Computed values

Task: estimate the optB86b-vdW result for KIrS2 (R3m).
Answer: conduction-band effective mass 0.42 m_e

Q: What does LDA give for Hg₂GeSiP₄ (I-4, No. 82) (remark: doubtful)?
A: The conduction-band effective mass is 0.08 m_e.

Q: What does optPBE-vdW give for an atomically thin sheet of In₅GaSe₃S₃ (Cm, No. 8) (1-layer slab)?
A: The conduction-band effective mass is 0.21 m_e.

Q: What does PBEsol give for In₂Al₂BAs₅ (Cm, No. 8)?
A: The conduction-band effective mass is 0.33 m_e.

Task: estimate the GAM result for Pb₄CdTe₂Se₃ (Cm, No. 8).
Answer: conduction-band effective mass 0.15 m_e

Task: estimate the PBEsol result for BaRa₃F₈ (Pm-3m, No. 221).
Answer: conduction-band effective mass 0.43 m_e

Task: estimate the LDA result for Sc₃Ga₅N₈ (I-4m2, No. 119).
Answer: conduction-band effective mass 0.27 m_e

Task: estimate the rev-vdW-DF2 result for SnZnS₂ (Cm, No. 8).
Answer: conduction-band effective mass 0.32 m_e

Q: What does MGGAC give for Ca3Y3P3Te2S (Cm) (remark: doubtful)?
A: The conduction-band effective mass is 0.35 m_e.

Q: What does TASK give for an atomically thin sheet of NbSe₂Cl₂ (P-1, No. 2) (N = 2 layers)?
A: The conduction-band effective mass is 1.99 m_e.

Task: estimate the rVV10 result for GaAlSe₃ (Cmc2₁, No. 36).
Answer: conduction-band effective mass 0.12 m_e

Q: What does r2SCAN+D4 give for BiSbSe2Te (R3m)?
A: The conduction-band effective mass is 0.13 m_e.

Q: What does AM05 give for Al3GaTeSeS2 (Pm)?
A: The conduction-band effective mass is 0.56 m_e.

Task: estimate the HSE06 result for In₃GaAl₈As₁₂ (Cm, No. 8) (remark: doubtful).
Answer: conduction-band effective mass 0.11 m_e

Q: What does HSE06 give for Cs₂RuO₂Cl₄ (I4/mmm, No. 139) (remark: doubtful)?
A: The conduction-band effective mass is 8.99 m_e.

Q: What does LDA give for an atomically thin sheet of TaOI₂ (C2/m, No. 12) (N = 2 layers) (remark: doubtful)?
A: The conduction-band effective mass is 0.32 m_e.

Task: estimate the r2SCAN+D3(BJ) result for an atomically thin sheet of α-ZrI₂ (N = 2 layers).
Answer: conduction-band effective mass 0.62 m_e

Task: estimate the HSE06 result for YAlCO (P6₃mc, No. 186).
Answer: conduction-band effective mass 0.47 m_e

Task: estimate the PBEsol result for Zr4Pt4SnGeSi2 (Pm) (remark: doubtful).
Answer: conduction-band effective mass 1.06 m_e

Q: What does HISS give for Ba2BiI (R-3m)?
A: The conduction-band effective mass is 0.39 m_e.

Q: What does optB88-vdW give for Ba₂LiAgHfS₅ (P-1, No. 2)?
A: The conduction-band effective mass is 0.50 m_e.

Q: What does r2SCAN give for CsHSe (R3m, No. 160)?
A: The conduction-band effective mass is 0.36 m_e.

Task: estimate the revTPSS result for Ag₂SiSe₃ (Cmc2₁, No. 36).
Answer: conduction-band effective mass 0.13 m_e

Q: What does PBEsol give for Mg₅STe₃Se (Cm, No. 8)?
A: The conduction-band effective mass is 0.20 m_e.